{"formula": "RuMgSi4", "sg": "Fmmm", "case": "neutral silicon-on-ruthenium antisite defect (SiRu), 24-atom cell, from the pure elements", "xc": "hybrid DFT (HSE06)", "remark": "doubtful: it includes the strain energy of another functional's geometry", "E_f [eV]": 6.17}
{"formula": "ordered Si0.5Sn0.5", "sg": "Fmmm", "case": "neutral interstitial hydrogen atom (H_i), 32-atom cell, Sn-rich", "xc": "SevenNet-0 (machine-learned potential)", "E_f [eV]": -0.18}